| Compound | Case | Functional | Remark | Initial-state O 1s binding-energy shift (relative to its element's mean in the defect-free film) [eV] | Initial-state O 1s binding-energy shift (relative to the same atom without the defect) [eV] |
|---|---|---|---|---|---|
| InGaZnO₄ (amorphous, low density, 4.75 g/cm³) | O atom (bonded to 3 In; 3.12 Å from the defect) at an O vacancy holding two H (charge 0; as two H on metals; the missing O was bonded to 2 In, 1 Ga and 1 Zn; nearest metals Zn at 2.0 Å, Ga at 2.4 Å, In at 2.5 Å, In at 2.5 Å and Ga at 3.3 Å) | DFT (r2SCAN) | not checked against measurements; a learned potential made the glass; with the core hole its sign may differ | 0.03 | 0.10 |